DFT results

RPBE//rev-vdW-DF2 gives the reaction Ni(CH2CHCH2)(Cp)* → Ni(cyclo[CCHCHCHCH])(CH2CHCH2)* + H* on Si-terminated NiSi2(111) precovered with 5.2 H per nm² (1.15 nm² cell) (remark: DFT didn't follow the whole path) a transition-state energy relative to the adsorbed reactant of 1.04 eV, an energy of the activated complex relative to the reactant in the gas phase of 0.87 eV and a TS energy shift, covered minus clean surface, gas-referenced of 0.14 eV. rev-vdW-DF2 predicts that the reaction MoH(NH3)Cp2* → Mo(NH3)Cp2* + H* on Mo/N-terminated β-Mo2N(001) (remark: this method missed its lab check; an adsorbate's ring lies on the surface, and has nearly left its metal) has a transition-state energy relative to the adsorbed reactant of 0.21 eV. RPBE//rev-vdW-DF2 gives Ru(acac)2(CO)2(ads) → Ru(acac)2(CO)(ads) + CO(ads) on O-precovered Ru(0001) (5.0 O/nm²) (1.59 nm² cell, acac: acetylacetonate) (remark: the reactant is unbound in this method, so this means little) a transition-state energy relative to the adsorbed reactant of 0.26 eV. rev-vdW-DF2 gives the reaction cyclo[C(CH2)CCHCHCH]* → cyclo[C(CH)CCHCHCH]* + H* on Si-terminated ZrSi2(021) (axes c < a < b) (remark: this method missed its lab check; the barrier may be far too high, as the path may not begin at the reactant's lowest pose) a transition-state energy relative to the adsorbed reactant of 1.02 eV. optB88-vdW//rev-vdW-DF2 predicts that the reaction Cu(dmap)2* → Cu(CH3N(CH2)CH2CH(CH3)O)(dmap)* + H* on Al/Cu-terminated θ-CuAl2(101) (dmap: 1-dimethylamino-2-propoxide) (remark: the same calculation in rev-vdW-DF2 missed its lab check; a bond is so stretched that an adsorbate may be little more than its pieces; it probably has a faster way to split) has a transition-state energy relative to the adsorbed reactant of 2.09 eV. optB88-vdW//rev-vdW-DF2 gives the reaction Al(acac)Cl2* → Al(acac)Cl* + Cl* on Al-terminated Ni2Al3(10-11) (acac: acetylacetonate) (remark: the same calculation in rev-vdW-DF2 missed its lab check) a transition-state energy relative to the adsorbed reactant of 0.10 eV and an energy of the activated complex relative to the reactant in the gas phase of -2.86 eV. r²SCAN+rVV10//rev-vdW-DF2 predicts that the reaction SiF* → F* + Si* on Si-terminated tetragonal WSi2(112) precovered with 4.8 Cl per nm² (1.24 nm² cell) (remark: the same calculation in rev-vdW-DF2 missed its lab check on clean surfaces' barriers) has a transition-state energy relative to the adsorbed reactant of 1.69 eV and a TS energy shift, covered minus clean surface, gas-referenced of 0.52 eV. rev-vdW-DF2 predicts that the reaction CO2* → CO* + O* on Sc/Si-terminated ScSi(010) (axes c < a < b) (remark: this method missed its lab check; the saddle has no imaginary mode on a rigid slab) has a transition-state energy relative to the adsorbed reactant of 0.85 eV and an energy of the activated complex relative to the reactant in the gas phase of -1.45 eV. r²SCAN+rVV10//rev-vdW-DF2 predicts that SiBr2Cl(ads) → SiBrCl(ads) + Br(ads) on HfSi(210) (Si termination, b < c < a setting) (remark: the same calculation in rev-vdW-DF2 missed its lab check) has a transition-state energy relative to the adsorbed reactant of 0.09 eV. RPBE//rev-vdW-DF2 predicts that the reaction HfH(cyclo[CCHCHCHCH])Cp(NH)Cl* → HfH(cyclo[CCHCHCHCH])(NH)Cl* + (Cp)* on Hf/N-terminated HfN(100) has a transition-state energy relative to the adsorbed reactant of 1.71 eV. rev-vdW-DF2 gives the reaction Al(EtCp)(CH3)2* → Al(EtCp)(CH3)* + CH3* on Al-terminated NiAl(100) (remark: this method missed its lab check; an adsorbate's ring lies on the surface, and has nearly left its metal) a transition-state energy relative to the adsorbed reactant of 0.48 eV. r²SCAN+rVV10//rev-vdW-DF2 predicts that the reaction Mo((CH3)3CN)2(N(CH3)2)2* → Mo((CH3)3CN)2(CH3NCH2)(N(CH3)2)* + H* on Mo(321) precovered with 1.8 (CH3)3CN per nm² (1.67 nm² cell) (remark: the same calculation in rev-vdW-DF2 missed its lab check on clean surfaces' barriers; it may split as it lands) has a transition-state energy relative to the adsorbed reactant of 0.44 eV. optB88-vdW//rev-vdW-DF2 predicts that the loss of one H atom from adsorbed CH3CH2CH2CH to the Co/Si-terminated CoSi2(110) surface, leaving CH3CH2CH2C* and H* (remark: the same calculation in rev-vdW-DF2 missed its lab check) has a transition-state energy relative to the adsorbed reactant of 1.43 eV. optB88-vdW//rev-vdW-DF2 predicts that the reaction Ti(N(CH3)2)2Cl2* → Ti(CH3NCH2)(N(CH3)2)Cl2* + H* on Si-terminated C54-TiSi2(111) precovered with 8.8 Si per nm² (1.36 nm² cell) (remark: the same calculation in rev-vdW-DF2 missed its lab check on clean surfaces' barriers) has a transition-state energy relative to the adsorbed reactant of 0.94 eV and an energy of the activated complex relative to the reactant in the gas phase of -0.03 eV. r²SCAN+rVV10//rev-vdW-DF2 gives Ir(acac)(CO)2* → Ir(CH3C(O)CC(CH3)O)(CO)2* + H* on Ir(211) with a NH precoverage of 7.7 per nm² (1.82 nm² cell, acac: acetylacetonate) (remark: the same calculation in rev-vdW-DF2 missed its lab check on clean surfaces' barriers; it may split as it lands; the barrier may be far too high, as the path may not begin at the reactant's lowest pose) a transition-state energy relative to the adsorbed reactant of 0.70 eV. RPBE//rev-vdW-DF2 predicts that Pt(acac)2* → Pt(CH3C(O)CHC(CH2)O)(acac)* + H* on Pt(111) (acac: acetylacetonate) (remark: the reactant is unbound in this method, so this means little) has a transition-state energy relative to the adsorbed reactant of 1.07 eV. optB88-vdW//rev-vdW-DF2 gives Si3H8* → SiH3SiH2SiH2* + H* over RuSi(110) in the CsCl structure type, Ru/Si-terminated, carrying 6.2 CO/nm² (0.97 nm² cell) (remark: the same calculation in rev-vdW-DF2 missed its lab check on clean surfaces' barriers; it may split as it lands) a transition-state energy relative to the adsorbed reactant of 0.59 eV. r²SCAN+rVV10//rev-vdW-DF2 gives the reaction Mo(N(CH3)2)4* → Mo(N(CH3)2)3* + N(CH3)2* on Mo/Si-terminated tetragonal MoSi2(110) (remark: the same calculation in rev-vdW-DF2 missed its lab check) a transition-state energy relative to the adsorbed reactant of 1.18 eV and an energy of the activated complex relative to the reactant in the gas phase of -3.17 eV. RPBE//rev-vdW-DF2 gives the reaction TaH2(NH2)Cp2* → TaH(NH2)Cp2* + H* on N-terminated ε-TaN(10-11) (remark: an H atom lies under the surface at this top, so a lower path may exist) a transition-state energy relative to the adsorbed reactant of 0.78 eV. r²SCAN+rVV10//rev-vdW-DF2 gives the surface reaction SiCl4* → SiCl3* + Cl* over NiSi(111) (Ni/Si termination) at a Me-amd coverage of 1.9 per nm² (1.54 nm² cell, Me-amd: N,N'-dimethylacetamidinate) (remark: the same calculation in rev-vdW-DF2 missed its lab check on clean surfaces' barriers; the search may have missed a lower arrangement of the layer; the saddle is mainly another motion than the bond's breaking) a transition-state energy relative to the adsorbed reactant of 0.77 eV and an energy of the activated complex relative to the reactant in the gas phase of 0.21 eV. optB88-vdW//rev-vdW-DF2 predicts that the reaction Ta(N(CH3)2)2* → Ta(N(CH3)2)* + N(CH3)2* on Al-terminated Al3Ta(110) precovered with 17.2 Al per nm² (1.4 nm² cell) (remark: the same calculation in rev-vdW-DF2 missed its lab check on clean surfaces' barriers; a lower path, on which other bonds change too, may exist) has a transition-state energy relative to the adsorbed reactant of 0.86 eV. RPBE//rev-vdW-DF2 predicts that the reaction Al(EtCp)(CH3)2* → Al(EtCp)(CH3)* + CH3* on Al/Ru-terminated RuAl(110) (remark: an adsorbate's ring lies on the surface, and has nearly left its metal; the top lies below the separated reactants or products) has a transition-state energy relative to the adsorbed reactant of -0.11 eV. RPBE//rev-vdW-DF2 predicts that the reaction Al(N(CH3)3)* → Al* + N(CH3)3* on Al-terminated D023-ZrAl3(110) has a transition-state energy relative to the adsorbed reactant of 0.33 eV. RPBE//rev-vdW-DF2 gives cyclo[C(CHC)CH(O)CHCCH]* → CHCCHCH(O)CCHC* on Rh(100) a transition-state energy relative to the adsorbed reactant of 0.67 eV. r²SCAN+rVV10//rev-vdW-DF2 predicts that the elementary step Ta(CH3)3Cl2* → Ta(CH3)3Cl* + Cl* on the Si termination of TaSi2(10-12) at 17.7 nm⁻² Ta precoverage (1.53 nm² cell) (remark: the same calculation in rev-vdW-DF2 missed its lab check on clean surfaces' barriers; the surface itself rearranges; it may split as it lands; the layer has a lower arrangement that the search missed; the barrier may be far too high, as the path may not begin at the reactant's lowest pose) has a transition-state energy relative to the adsorbed reactant of 0.32 eV. rev-vdW-DF2 gives the reaction CO* → C* + O* on Al-terminated γ-TiAl(110) precovered with 17.5 Al per nm² (1.37 nm² cell) (remark: this method missed its lab check on clean surfaces' barriers) a transition-state energy relative to the adsorbed reactant of 0.10 eV, a reverse activation barrier from the separately adsorbed products of 1.83 eV, an energy of the activated complex relative to the reactant in the gas phase of -0.63 eV and a TS energy shift, covered minus clean surface, gas-referenced of 0.62 eV. RPBE//rev-vdW-DF2 gives the reaction SiHC(CH3)(NCH3)2* → SiC(CH3)(NCH3)2* + H* on Co(0001) a transition-state energy relative to the adsorbed reactant of 0.09 eV. r²SCAN+rVV10//rev-vdW-DF2 gives the reaction Pt(CH2CHCH2)2* → Pt(CH2CHCH2)* + CH2CHCH2* on Si-terminated PtSi(011) (axes b < a < c) precovered with 3.8 CH3 per nm² (1.58 nm² cell) (remark: the same calculation in rev-vdW-DF2 missed its lab check on clean surfaces' barriers; the layer rearranges into a higher form than its reference, and a lower one may exist; only an estimate, as no saddle converged) a transition-state energy relative to the adsorbed reactant of 0.46 eV, an energy of the activated complex relative to the reactant in the gas phase of -2.24 eV and a TS energy shift, covered minus clean surface, gas-referenced of 1.64 eV. r²SCAN+rVV10//rev-vdW-DF2 gives the reaction N(CH3)2* → CH3NCH2* + H* on Si-terminated NbSi2(10-12) precovered with 5.9 C per nm² (1.53 nm² cell) (remark: the same calculation in rev-vdW-DF2 missed its lab check on clean surfaces' barriers; the surface itself rearranges; the layer rearranges into a lower form than its reference; the layer has a lower arrangement that the search missed; counts from the reactant's rearranged layer; the top may be too high, as its layer is in a higher form than the reactant's; the search may have missed a lower arrangement of the layer; the layer is metastable; a lower path, on which other bonds change too, may exist; the barrier may be too low, as DFT didn't follow the whole path) a transition-state energy relative to the adsorbed reactant of 1.54 eV. RPBE//rev-vdW-DF2 gives the elementary step Si2Cl6* → SiCl2SiCl3* + Cl* on CoSi(100) (Co/Si termination) precovered with 6.8 Cl nm⁻² (1.17 nm² cell) (remark: the reactant is unbound in this method, so this means little) a transition-state energy relative to the adsorbed reactant of 3.99 eV. r²SCAN+rVV10//rev-vdW-DF2 predicts that the breakdown of the cyclopentadienyl complex Al(CH3CH(CH2)CH3)2(Cp) into Al(CH3CH(CH2)CH3)(Cp) and CH3CH(CH2)CH3 (all adsorbed) on the aluminum/cobalt-terminated (110) face of CoAl (remark: the same calculation in rev-vdW-DF2 missed its lab check; an adsorbate's ring lies on the surface, and has nearly left its metal; the slab's lower magnetic state isn't used) has a transition-state energy relative to the adsorbed reactant of 0.36 eV. RPBE//rev-vdW-DF2 gives the reaction WO(C6H6)* → WO* + C6H6* on W(110) (remark: an adsorbate's ring lies on the surface, and has nearly left its metal) a transition-state energy relative to the adsorbed reactant of 0.78 eV.